Simulation summary

WPtSi (Pnma) by MACE-MPA-0 (machine-learned potential) (remark: doubtful: it relaxed to a cell whose proportions differ from the given one's by over 8%) -> cell volume per atom 14.4 Å³/atom